MoTa4Zr [No. 38], -1.5% (010) biaxial strain | EAM (force field) | energy relative to the unstrained structure 5.471 meV atom⁻¹ | mean in-plane stress (negative in compression) -3.154 GPa
ordered AlP0.125As0.375Sb0.5 [No. 5], ε_[010] = +1.5%, uniaxial | MACE-MPA-0 (machine-learned potential) | energy relative to the unstrained structure 0.990 meV atom⁻¹ | uniaxial stress (tension positive) 0.831 GPa
orthorhombic Bi2Se3 [Pnma], +0.75% biaxial strain in the (001) plane | MACE-MPA-0 (machine-learned potential) | energy relative to the unstrained structure 0.459 meV atom⁻¹ | mean in-plane stress (negative in compression) 0.322 GPa
V4O9 [Pnma], +1.5% uniaxial strain along [010], other dimensions held | MACE-MPA-0 (machine-learned potential) | energy relative to the unstrained structure 1.559 meV atom⁻¹ | uniaxial stress (tension positive) 2.617 GPa
Ca5Bi2O2 [P4/mmm], +3.6% biaxial strain in the (001) plane, other dimensions held | BLYP | energy relative to the unstrained structure 22.14 meV atom⁻¹ | mean in-plane stress (negative in compression) 3.725 GPa
ZnAl2O4 spinel [Fd-3m], +3% shear strain between [001] and [110] | rigid-ion Morse (force field) | energy relative to the unstrained structure 3.360 meV atom⁻¹ | shear stress τ 3.856 GPa
C3S2 [No. 64], +1.5% shear deformation between [100] and [010] | rev-vdW-DF2 | energy relative to the unstrained structure 0.041 meV atom⁻¹ | shear stress τ 0.045 GPa
paraelectric Al2BaO4, +2.4% strain along [0001], no Poisson relaxation | rigid-ion Morse (force field) | energy relative to the unstrained structure 4.999 meV atom⁻¹ | uniaxial stress (tension positive) 4.450 GPa